r2SCAN+rVV10 run on SnHg2Cl2 in R-3m finished: in-plane (ab) electron effective mass = 0.42 m_e, m_e* along c = 0.29 m_e
r2SCAN run on HfLi2TeO6 in R3 finished: in-plane (ab) electron effective mass = 0.85 m_e, m_e* along c = 0.71 m_e
r2SCAN run on ZrHf2N4 in Cmcm finished: electron effective mass along [100] = 0.33 m_e, m_e* along b = 0.46 m_e, m_e* along c = 0.52 m_e
r2SCAN run on WMgCa2O6 in I4/m finished: in-plane (ab) electron effective mass = 2.2 m_e, m_e* along c = 1.0 m_e